DFT results

Within LDA, MgPtSi (F-43m) is found to have a density of states within about 0.2 eV of the Fermi level of 0.431 states/eV per atom, a mean Fermi velocity of 9.048 10⁵ m/s, a shear modulus (Hill average) of 30.92 GPa, a Young's modulus (Hill average) of 85.67 GPa, an elastic constant C11 of 170.6 GPa and an elastic constant C12 of 101.8 GPa.